Simulation summary

[PET-MAD-S 1.6 (machine-learned potential)] Ga2SbP in P-4m2: energy of mixing from GaP and GaSb in the F-43m structure = 79.13 meV/atom
[PET-OMat-S (machine-learned potential)] Ba2Cu2CoO2Se2 in I4/mmm, tetragonal (remark: doubtful: it relaxed to a cell whose proportions differ from the given one's by over 8%; without LO-TO splitting): highest zone-center phonon frequency = 387 cm⁻¹
[SevenNet-0 (machine-learned potential)] Bi6WO12 in R-3, +3% shear strain between [1-100] and [11-20]: energy relative to the unstrained cell = 1.109 meV/atom, shear stress = 0.733 GPa
[LDA] Pd3MgO6 in Cmmm, orthorhombic: calculated band gap = 0.29 eV